According to hybrid DFT (HSE06), ZnInSbTe (Pmn21) has a position of the strongest Raman peak above 50 cm⁻¹ (HSE06) of 107 cm^-1, an absolute Raman efficiency of the dominant line above 50 cm⁻¹ at the HSE06 level of 3782.0 10⁻⁹ per cm and steradian, a total Raman dS/dΩ (HSE06, non-LO modes with ω > 50 cm⁻¹) of 6567.0 10⁻⁹ per cm and steradian, an integrated intensity of the strongest Raman mode normalized to the total spectral area, calculated with HSE06 of 58 % and a highest zone-centre vibrational wavenumber from HSE06, excluding the LO shift of 198 cm^-1.
According to r2SCAN+rVV10, Hg₂CdZnTe₄ (I4̄) has a calculated band-gap energy of 0.5 eV.
According to learned potential, on a structure that it relaxed and DFT didn't, the (111) surface of HfCoPt6 (Fm-3m) (slab: large) has an E_ads(O) from an ML potential on its own relaxed geometry without DFT relaxation of -0.02 eV, a MLIP adsorption energy of CO at the MLIP-relaxed geometry, without DFT relaxation of -1.59 eV and a MLIP-predicted ΔE_O* − ΔE_CO* on a structure relaxed with the MLIP only of 1.56 eV.
At the DFT (r2SCAN) level, Y₃AlO₆ (Cmc2₁) shows a cell volume per atom of 13 Å^3/atom.